Calculated properties

Within r2SCAN, the (La_Zr + Y_Hf) complex in HfZrO₄ (hafnium zirconium oxide) in Pc (an ordered alloy, in its lowest form at each charge) (remark: the pair may not be bound; not checked against measurements) is found to have a lowest principal value of the defect elastic dipole, q = -2, Fermi energy at the valence-band maximum (expansion positive) of 22.1 eV, a middle eigenvalue of the elastic dipole tensor, charge state -2, EF at the valence band maximum (positive for lattice expansion) of 28.6 eV and a highest principal component of the elastic dipole tensor, P_max (charge state -2, Fermi level at the valence band maximum, positive for expansion of the host) of 38.7 eV. Within DD-r²SCAN, Ta on Hf's site next to Y on Hf's site in monoclinic HfO2 in P21/c (in its lowest form at each charge) (remark: the supercell may bias an open shell's anisotropy; not checked against measurements) is found to have a lowest principal value of the defect elastic dipole, q = -1, Fermi energy at the valence-band maximum (expansion positive) of 5.3 eV, a middle eigenvalue of the elastic dipole tensor, charge state -1, EF at the valence band maximum (positive for lattice expansion) of 6.5 eV and a highest principal component of the elastic dipole tensor, P_max (charge state -1, Fermi level at the valence band maximum, positive for expansion of the host) of 11.0 eV. Sn on In's site next to a vacancy of P in zinc-blende InP in F-43m (in its lowest form at each charge) was studied in HSE06, where its lowest principal value of the defect elastic dipole, q = +2, Fermi energy at the valence-band maximum (expansion positive) equals 3.1 eV, its middle eigenvalue of the elastic dipole tensor, charge state +2, EF at the valence band maximum (positive for lattice expansion) equals 3.4 eV and its highest principal component of the elastic dipole tensor, P_max (charge state +2, Fermi level at the valence band maximum, positive for expansion of the host) equals 3.4 eV. Within r2SCAN, a vanadium dopant on a silicon site paired with interstitial carbon in 4H-SiC in P6₃mc (in its lowest form at each charge) (remark: not checked against measurements) is found to have a lowest principal value of the defect elastic dipole, q = -1, Fermi energy at the valence-band maximum (expansion positive) of 11.2 eV, a middle eigenvalue of the elastic dipole tensor, charge state -1, EF at the valence band maximum (positive for lattice expansion) of 11.2 eV and a highest principal component of the elastic dipole tensor, P_max (charge state -1, Fermi level at the valence band maximum, positive for expansion of the host) of 36.6 eV.